PBE+D3(BJ) predicts that a sheet of InSbSTe2 [No. 160] (2 layers thick) (remark: doubtful) has a vacuum work function of 5.59 eV. PBEsol predicts that Fe3Al2Si3(100) surface [No. 2] (thickness t = 8.4 Å) has a vacuum work function of 4.49 eV. PBE gives the (10-10) surface of AuCu3Sn4 [P-3m1] (11.0 Å film) a vacuum work function of 4.31 eV. PBE predicts that ZrTaC2(11-20) surface [No. 166] (thickness t = 8.0 Å) has a vacuum work function of 3.61 eV. WC predicts that Fe2PtNi3(110) surface [No. 123] (thickness t = 3.6 Å) has a vacuum work function of 4.62 eV. r2SCAN predicts that TaVC2(10-10) surface [No. 166] (thickness t = 3.5 Å) has a vacuum work function of 3.90 eV. vdW-DF2 predicts that WGeSi(100) surface [No. 65] (thickness t = 9.3 Å) has a vacuum work function of 4.44 eV. revPBE predicts that the (10-10) surface of NbCrGe [P-62m] (11.6 Å film) (remark: doubtful) has a vacuum work function of 3.90 eV. PBE gives OsRhAl2(110) surface [No. 225] (thickness t = 16.9 Å) a vacuum work function of 4.87 eV. LDA predicts that a sheet of CdHgPCl [R3m] (2 layers) (remark: doubtful: the k-mesh, or the interpolation on it, may be too coarse) has a vacuum work function of 4.81 eV. When the (0001) surface of Ru (P63/mmc) is measured, the work function is 5.52 eV (single crystal, (0001) face, photoemission). PBE gives hcp Ru(0001) surface [No. 194] (thickness t = 17.0 Å) a vacuum work function of 4.97 eV. PBEsol gives the (100) surface of NbAs [I41md] (5.2 Å film) a vacuum work function of 4.62 eV. PW91 predicts that the (110) surface of CoAuCuIn [F-43m] (6.4 Å film) (remark: doubtful) has a vacuum work function of 4.62 eV. LAK predicts that a sheet of C (under +3.2% of biaxial strain in its plane) (remark: doubtful) has a vacuum work function of 4.48 eV. r2SCAN gives LiCoAs(001) surface [No. 129] (thickness t = 18.2 Å) a vacuum work function of 2.92 eV. rVV10 gives a sheet of In2SbBi [No. 99] (4 layers thick) (remark: doubtful) a vacuum work function of 4.38 eV.